PBEsol ΔSCF on r²SCAN+rVV10 geometries gives a surface Mo atom (bonded to H, O and 10 Mo; 1.2 Å below the adsorbate-free surface's top heavy atom) beside reacted EtSH (split into C2H5S (on Mo) and H (on Mo)) on Mo(110), with half a layer of O in threefold hollows (2×1) (coverage 0.89 per nm²) (remark: its lab check passed, but had no case like this; other products may be lower) a Mo 3d5/2 binding energy (referenced to the Fermi level, calibrated to one measured line) of 228.02 eV and a Mo 3d5/2 binding energy shift relative to the substrate peak of 0.12 eV.